Computed values

| Formula | Case | Theory | Remark | Result |
|---|---|---|---|---|
| SiH3CH3 adsorbed on Si-terminated CoSi2(111) precovered with 0.7 iPr-dad per nm² | 1.49 nm² cell, iPr-dad: 1,4-diisopropyl-1,4-diazabutadiene | rev-vdW-DF2 | - | C-H bond length of the adsorbed species 1.10 Å; C-Si bond length of the adsorbed species 1.88 Å; Si-H bond length of the adsorbed species 1.50 Å |
| Ta(CH3)(NH3)Cl2 adsorbed on the N-terminated (10-11) surface of ε-TaN | - | rev-vdW-DF2 | some starts fell apart, so it may be short-lived | C-H bond length of the adsorbed species 1.15 Å |